Calculated properties

Task: estimate the PBEsol result for In2SnPb [I-4m2] ([010] axis strained uniaxially by +2%) (remark: doubtful).
Answer: Fermi velocity averaged over the Fermi surface 9.796 10⁵ m/s

Task: estimate the BEEF-vdW result for LaY2Cu [P4mm] (remark: doubtful).
Answer: Fermi velocity averaged over the Fermi surface 2.454 10⁵ m/s